| crystal | symmetry | case | functional | remark | result |
|---|---|---|---|---|---|
| C14H8ClNO2 | No. 19 | at 1.5 GPa | rVV10 | - | calculated smallest direct gap 1.649 eV |
| PbSn2Se3 | No. 71 | (001) in-plane biaxial strain of +1.5% | DFT-HSE06 | - | calculated VBM–CBM gap 0.00 eV |
| A15 V3Ir | - | +3% shear deformation between [110] and [001] | DFT-r2SCAN | - | E_strained − E_unstrained 4.317 meV per atom; shearing stress (τ) 3.375 GPa |
| SrNbAsO2 | No. 123 | - | MVS | - | electronic DOS in a window of about ±0.2 eV centered on the Fermi energy 0.054 states/eV per atom |
| IrCo2PtSi4 | No. 47 | - | revTPSS | - | net magnetic moment μ 0.17 μB/atom |
| AuAgPd2In2 | P3m1 | - | PET-OMat-S (machine-learned potential) | - | average volume per atom 18.0 Å3/atom |
| C22H14N2O2S | No. 15 | (100) in-plane biaxial strain of +0.8% | HSE06+D3(BJ) | doubtful | directional harmonic mean hole mass ⟨1/mh*⟩⁻¹ 5.769 m0 |
| Mn4C3O | No. 166 | - | DFT-HSE06 | - | formation energy -0.04 eV atom⁻¹ |